VTe2 [P63mc], +1.5% biaxial strain in the (0001) plane
functional: r2SCAN+rVV10
remark: doubtful
magnetic moment: 0.44 μ_B/atom

wurtzite MnS, under 1 GPa pressure
functional: PBEsol+SOC
remark: not the ground state
magnetic moment: 2.42 μ_B/atom

LiMgFeO3 [Imm2], +1.5% uniaxial strain along [001], other dimensions held
functional: LDA+U
magnetic moment: 0.00 μ_B/atom

Mn<sub>2</sub>Pd<sub>4</sub>InP [R-3m, no. 166]
functional: HSE06
magnetic moment: 1.16 μ_B/atom

GaNi3 [R-3m]
functional: PBEsol
magnetic moment: 0.12 μ_B/atom
lab value: GaNi3 (Pm-3m): saturation moment per atom 0.122 μB (doped with 1 at.% Fe; printed per Fe atom, magnetization)

TaFeTe2 [P3m1], spins parallel
functional: MVS
magnetic moment: 0.25 μ_B/atom

Mo<sub>2</sub>Ag<sub>2</sub>CoAl<sub>3</sub> [P4mm, no. 99]
functional: WC
magnetic moment: 0.26 μ_B/atom

Fe<sub>7</sub>Al<sub>2</sub> [P-3m1, no. 164]
functional: optB88-vdW+SOC
magnetic moment: 1.51 μ_B/atom